Computed values

[r2SCAN] RhSbAs (P21/c), (100) surface: surface energy = 1.07 J/m2